First-principles data

Within HSE06, lead(IV) sulfide (PbS2) (space group #58) is found to have a calculated density of 5.318 g/cm³, an average nearest-neighbor distance ⟨dNN⟩ of 2.365 Å, a unit-cell edge length a of 5.402 Å, a lattice constant b of 7.028 Å, a unit cell dimension c of 4.463 Å and a ⟨dNN⟩ for S of 2.058 Å.
Ag2CuNi (space group Cmm2) (2 + 2 superlattice) was studied in PBEsol, where its calculated density equals 10.21 g/cm³, its average nearest-neighbor distance ⟨dNN⟩ equals 2.540 Å, its unit-cell edge length a equals 5.613 Å, its lattice constant b equals 14.27 Å, its unit cell dimension c equals 5.487 Å and its mean bond length at the Cu site for 11-fold coordination equals 2.611 Å.